gaseous AgCl(N2), name: chloro(dinitrogen)silver
functional: binary-encounter-Bethe (BEB) theory on G0W0 levels//ωB97X-D3(BJ)
remark: not checked against measurements
total electron-impact ionization cross section at 10 eV: 0.0504 Å²
total electron-impact ionization cross section at 12 eV: 0.852 Å²
total electron-impact ionization cross section at 15 eV: 2.36 Å²
total electron-impact ionization cross section at 20 eV: 4.78 Å²
total electron-impact ionization cross section at 30 eV: 8.40 Å²
total electron-impact ionization cross section at 50 eV: 11.4 Å²

gaseous InHI2, name: hydridodiiodoindium
functional: binary-encounter-Bethe (BEB) theory on G0W0 levels//ωB97X-D3(BJ)
remark: not checked against measurements
total electron-impact ionization cross section at 10 eV: 0.0956 Å²
total electron-impact ionization cross section at 12 eV: 1.86 Å²
total electron-impact ionization cross section at 15 eV: 4.89 Å²
total electron-impact ionization cross section at 20 eV: 8.75 Å²
total electron-impact ionization cross section at 30 eV: 13.1 Å²
total electron-impact ionization cross section at 50 eV: 15.5 Å²